[DFT (r2SCAN)] calcium molybdenum oxide (Ca3MoO6) (space group No. 14), (11-2) surface: E_surf = 1.06 J/m²
[DFT (r2SCAN)] Ni3Cu13 (space group Amm2), (010) surface, no spin: E_surf = 1.67 J/m²
[DFT (r2SCAN)] hafnium titanium cobalt silicide (Hf2TiCo2Si3) (space group No. 63), (001) surface: E_surf = 2.25 J/m²
[DFT (r2SCAN)] Ba2CdTeO6 (space group No. 148), (10-11) surface (remark: perhaps lowered by a distortion): E_surf = 1.09 J/m²
[DFT (r2SCAN)] intermetallic BaRh2Ga3 (space group No. 63), (120) surface: E_surf = 1.05 J/m²
[DFT (r2SCAN)] Rb4NaNb5O15 (space group Pm), (103) surface (remark: perhaps lowered by a distortion): E_surf = 1.21 J/m²
[DFT (r2SCAN)] intermetallic PaRhAl5 (space group No. 123), (111) surface: E_surf = 1.81 J/m²
[DFT (r2SCAN)] V4AlGeC2 (space group No. 187), (10-11) surface: E_surf = 2.31 J/m²
[DFT (r2SCAN)] ScBC (space group No. 194), (10-12) surface: E_surf = 1.94 J/m²
[r²SCAN+rVV10] AgAsS (space group No. 62), (011) surface: E_surf = 0.51 J/m²
[r²SCAN+rVV10] Y3AuO (space group Pnma), (110) surface: E_surf = 1.52 J/m²
[DFT (r2SCAN)] Zr3TaFe8 (space group R3m), (10-14) surface: E_surf = 2.54 J/m²
[r²SCAN+rVV10] InO(OH) (space group Pmn21), (010) surface: E_surf = 1.08 J/m²
[r²SCAN+rVV10] InAsSe3 (space group Cmc21), (010) surface: E_surf = 0.15 J/m²
[r²SCAN+rVV10] strontium oxide (SrO2) (space group No. 139), (001) surface: E_surf = 0.47 J/m²
[r²SCAN+rVV10] magnesium vanadium oxide (MgV8O20) (space group No. 6), (001) surface: E_surf = 0.24 J/m²